Simulation summary

orthorhombic copper cadmium tin selenide in Pmm2 by LDA => density of states within about 0.2 eV of the Fermi level 0.103 states/eV per atom
rhombohedral InScY<sub>2</sub>O<sub>6</sub> in R-3 by LDA+U => calculated band gap 4.0 eV
cubic Pt<sub>3</sub>Ta in Pm-3m by HSE06 => calculated band gap 0.0 eV
CsAlSe3 in Cc by HSE06 => volume 35 Å³ per atom
tetragonal tellurium dioxide in P4<sub>2</sub>/mbc by rSCAN => calculated band gap 3.9 eV; vs measured: TeO2 (amorphous): optical gap = 3.44 eV
cubic ordered K<sub>0.75</sub>Na<sub>0.25</sub>NbO<sub>3</sub> in Im-3m, -1.2% (111) biaxial strain by r2SCAN => energy relative to the unstrained cell 4.277 meV/atom, mean in-plane stress, positive in tension -4.281 GPa
monoclinic Mg<sub>2</sub>PbSeTe<sub>2</sub> in Cm, cell parameters taken from PbCd<sub>2</sub>SeTe<sub>2</sub> by r2SCAN => hole mass (harmonic mean over directions) 0.771 m_e
monoclinic Cu<sub>6</sub>AgCo in P2/m by SevenNet-l3i5 (machine-learned potential) => shear modulus (Hill average) 41.01 GPa, Young's modulus (Hill average) 113.1 GPa, Poisson's ratio (Hill average) 0.379, longitudinal speed of sound in a polycrystal 4.816 km/s, transverse speed of sound in a polycrystal 2.127 km/s, elastic Debye temperature 307.6 K
cubic Ni<sub>3</sub>MnS<sub>4</sub> in P-43m by GAM (remark: without LO-TO splitting) => highest zone-center phonon 431 cm⁻¹
rhombohedral RuLiSi<sub>2</sub>O<sub>6</sub> in R3 by CHGNet 0.3.0 (machine-learned potential) => lowest optical phonon at the zone centre (negative if imaginary) 195.1 cm⁻¹
rhombohedral SnPb<sub>4</sub>Se<sub>2</sub>Te<sub>3</sub> in R-3m, +1.5% (0001) biaxial strain by GW (G₀W₀@r2SCAN) => calculated smallest direct gap 0.701 eV
rhombohedral Sn<sub>4</sub>Ti<sub>6</sub>Zr in R-3m, -1% (0001) biaxial strain by LDA => calculated band gap 0.0 eV